Within r2SCAN, wurtzite GaN with Mg on 25% of the cation sites and Zr on 25% of the cation sites (stress-free, one quasi-random Ga24Mg12Zr12N48 cell) (remark: not checked against measurements) is found to have a thickness-extensional coupling factor squared, k_t² of 21.3 %. a vacant Si site near the SiO2/Si(001) interface (structural model 3) (Si region, 4.8 Å from interface no. 2, 4 Si in the site's first coordination shell, εF at the Si valence band top, atoms exchanged with elemental Si) was studied in HSE06 (remark: one site in one model; a nearby site is lower; a lower state of another sort isn't counted; not converged with the cell's size; not checked against measurements), where its ΔEf, charge state +1 equals 3.36 eV. Within transition-state theory on HSE06-D3(BJ)//r2SCAN+rVV10, the reaction [CH2O3S]H* + RuO4 → [CH2O3S]ORuO2(OH)* at a full inhibitor layer of methanesulfonic acid (bound by MeSO3H + OH* → CH3SO3* + H2O; 3.4 per nm²), less one molecule per cell, on amorphous SiO2 with 4.1 OH per nm² (1.45 nm² cell, gas at 10 Pa) (remark: not checked against measurements; an unconfirmed saddle; one patch of a glass that a learned potential made; the slab has a lower form; with estimated vibrations) is found to have a log10 of the net turnover frequency in s⁻¹ at 150 °C, neglecting competing reactions of -9.7, a log10 of the net turnover frequency in s⁻¹ at 250 °C, neglecting competing reactions of -7.8 and a log10 of the net turnover frequency in s⁻¹ at 350 °C, neglecting competing reactions of -6.5. Within r2SCAN-D4//ωB97X-D3(BJ), the gas-phase dissociation GeCl2(OMe2) → GeCl(OMe2) + Cl (remark: not checked against measurements) is found to have a bond dissociation energy at 0 K of 4.15 eV.